| formula | symmetry | system | functional | remark | result |
|---|---|---|---|---|---|
| fluorine incorporated in place of oxygen in a low-density amorphous InGaZnO4 network (mass density 5.24 g/cm³) | - | for EF at the conduction band minimum and ½F2 and ½O2 reservoirs, at the oxygen site formerly bound to gallium at 1.86 and 1.88 Å and zinc at 2.04 Å | HSE06 (relaxed in HSE06) | a learned potential made the glass; not checked against measurements; one site in one model | E_f (q = +1) -0.76 eV; E_f (q = -1) 0.52 eV |
| 0.25 ML O(fcc)/Ir(111)-(2×2) | - | F atom (in a molecule with no bond to the surface; bonded to Cl; F-Cl 1.69 Å) of intact adsorbed ClF3, coverage = 0.98/nm2 | r2SCAN ΔSCF on r2SCAN+rVV10 geometries | not checked against measurements; partly dissociated, with a bond stretched by over 18%; at best metastable, as a reacted form is lower; a charge-transfer final state, so the main line may lie higher | F 1s binding energy shift relative to F bonded to Cl in gas-phase ClF3 (1.61 Å from its heavy neighbor), with the adsorbate-free surface's work function added -6.00 eV; final-state (screening) part of the F 1s shift (relative to F bonded to Cl in gaseous ClF3, 1.61 Å from its heavy neighbour, after adding the adsorbate-free surface's work function) -4.57 eV |
| amorphous In-Ga oxide (In:Ga = 1:1) | - | Ga atom (bonded to 4 O; 2.63 Å from the defect) at an O vacancy holding one H (charge -1; as H on metal; the missing O was bonded to 3 In; nearest metals In at 1.7 Å, In at 1.9 Å, In at 2.4 Å, Ga at 3.4 Å and In at 3.4 Å) | DFT-r2SCAN | such values missed their lab check; a learned potential made the glass; metals trap two of the electrons, and in HSE06 such forms are almost never as stable as charge +1 | NQCC C_Q for Ga-71 -16.4 MHz; η (EFG) 0.56 |
| dissociation step *SiI(CH3)3 → *SiI(CH3)2 + *CH3 on the (110) facet of Mo | - | - | harmonic transition-state theory on RPBE//rev-vdW-DF2 | the path may rise further; only an estimate, as no saddle converged; further bonds break past the saddle | log10 k_fwd (s⁻¹) at 200 °C 1.3; log10 k_fwd (s⁻¹) at 300 °C 3.4; log10 k_fwd (s⁻¹) at 400 °C 4.9; log10 of the reactive uptake coefficient per gas-surface collision at T = 300 °C -12.1 |
| HfO2 in the polar orthorhombic Pca2_1 phase | - | biaxial strain -3% in the (001) film plane, domain-wall-free switching through Pbcm with oxygen anions penetrating the cation planes | RPA@r2SCAN on r2SCAN+rVV10 geometries | not checked against measurements | polarization reversal barrier 174.9 meV per formula unit |
| amorphous InGaZnO_x (In/Ga/Zn molar ratio 1/2/1) | - | Ga atom (bonded to 4 O; 3.80 Å from the defect) at interstitial H (charge -1; as a hydroxyl; nearest metals Ga at 2.4 Å, In at 2.5 Å, Ga at 3.0 Å, In at 3.3 Å and Ga at 3.3 Å) | DFT-r2SCAN | such values missed their lab check; a learned potential made the glass; metals trap two of the electrons, and in HSE06 such forms are almost never as stable as charge +1; includes a lasting rearrangement of the glass; the sign means little, as η is near 1 | NQCC C_Q for Ga-71 17.1 MHz; η (EFG) 0.90 |
| Dy2O3 | No. 206 | C_{O} defect, chemical potentials referenced to the elemental phases | DFT-HSE06 | the guest's 4f shell is frozen; not checked against measurements | formation energy E_f of the defect with charge 0 for a Fermi level at the top of the valence band 9.29 eV; formation energy E_f of the defect with charge -1 for a Fermi level at the top of the valence band 12.66 eV; formation energy E_f of the defect with charge -2 for a Fermi level at the top of the valence band 16.76 eV |
| gaseous SiMe3I⁺ | - | doublet, cation of: iodotrimethylsilane | ωB97X-D3(BJ) | - | Si partial atomic charge (Hirshfeld) 0.45 e; q_Hirshfeld per Me ligand 0.02 e; I partial atomic charge (Hirshfeld) 0.47 e; unpaired spin population on silicon from Hirshfeld analysis 0.02; Hirshfeld spin population ρ_spin of each coordinated methyl group 0; unpaired spin population on iodine from Hirshfeld analysis 0.95 |
| amorphous In-Ga mixed oxide with a molar In-to-Ga ratio of 3:1 | - | O atom (bonded to 4 In; 3.97 Å from the defect) at interstitial H (charge -1; as H on metal; nearest metals Ga at 1.5 Å, In at 2.3 Å, In at 2.5 Å, In at 3.3 Å and Ga at 3.4 Å) | DFT-r2SCAN | not checked against measurements; a learned potential made the glass; usually not the lowest form at this charge; includes a lasting rearrangement of the glass; without the cell's charged background, about 0.2 eV higher per unit of positive charge; with the core hole its sign may differ | O 1s XPS binding energy shift (initial-state approximation) referenced to the mean of all O sites in the defect-free film -0.29 eV; O 1s binding energy shift in the initial-state approximation, relative to the same atom without the defect -0.32 eV |
| amorphous Al2O3 surface bearing 7.2 OH groups per nm² | - | GeCl4 adsorbed, 1.11 nm² surface unit cell, gas-phase pressure of 10 Pa | transition-state theory on optB88-vdW//r2SCAN+rVV10 | not checked against measurements; includes a surface proton's move; one patch of a glass that a learned potential made; the slab has a lower form | lg θeq for molecular adsorption at 250 °C, with no reactions considered -5.3 |
| bare TiN(100) | - | ordered monolayer of the thiol C4H10S (R-SH → RS* + ½ H2, R = butyl) | rev-vdW-DF2 | not checked against measurements; a small difference, which magnifies errors | grafting energy per additional molecule between grafting densities of 3.20 and 3.74 nm⁻² (negative = favourable) -1.1 eV; grafting energy per additional molecule between grafting densities of 3.74 and 4.48 nm⁻² (negative = favourable) -1.5 eV |
| pristine Ru(0001) | - | W atom (in Cl3OW; bonded to O and 3 Cl, and to 2 Ru of the surface) of reacted WOCl4 (split into Cl3OW (on Ru) and Cl (on Ru)), coverage = 0.99/nm2 | r2SCAN+rVV10 | other products may be lower | bonded W–O distance 1.76 angstrom; shortest W-Cl bond distance 2.29 angstrom; W-Cl bond length (max) 2.68 angstrom; smallest r(W–Ru) to a substrate atom 2.44 angstrom; longest W–Ru bond length to the surface 2.79 angstrom; height h above the top non-H atom of the adsorbate-free slab 2.1 angstrom |